First-principles data

Q: What does r2SCAN+rVV10 give for ordered BeGe0.5Si0.5P2 (space group I-4, No. 82)?
A: The ΔH_f is -0.40 eV per atom.

Q: What does r2SCAN+rVV10 give for Ag3Te2S (space group Cmcm, No. 63)?
A: The ΔH_f is -0.02 eV per atom.

Q: What does r2SCAN give for ordered MgSe0.5S0.5 (space group R-3m, No. 166)?
A: The ΔH_f is -1.56 eV per atom.

Q: What does r2SCAN give for AgAsSe (space group Pnma, No. 62)?
A: The ΔH_f is -0.09 eV per atom.

Q: What does r2SCAN give for Co9Hf2Y (space group R-3m, No. 166)?
A: The ΔH_f is -0.18 eV per atom.

Task: estimate the r2SCAN result for Ru2Ta (space group Pnma, No. 62).
Answer: ΔH_f -0.32 eV per atom

Experimentally, MgSiO3 (Pbcn) has a formation enthalpy of -3086.2 kJ/mol for Mg2Si2O6 (protoenstatite, 298 K).
Q: What does r2SCAN give for protoenstatite (magnesium metasilicate)?
A: The ΔH_f is -3.06 eV per atom.

Task: estimate the r2SCAN+rVV10 result for Hg2BiI2 (space group P-1, No. 2).
Answer: ΔH_f -0.26 eV per atom

Q: What does r2SCAN give for La3CSb (space group P63/mmc, No. 194)?
A: The ΔH_f is -0.77 eV per atom.

Q: What does HSE06 give for In2Ca3O6 (space group Pmc21, No. 26)?
A: The ΔH_f is -2.36 eV per atom.

Task: estimate the r2SCAN+rVV10 result for Mn2CdCl6 (space group P-31m, No. 162).
Answer: ΔH_f -1.58 eV per atom

Task: estimate the r2SCAN result for Cd5Ag5Li2 (space group C2/m, No. 12).
Answer: ΔH_f -0.13 eV per atom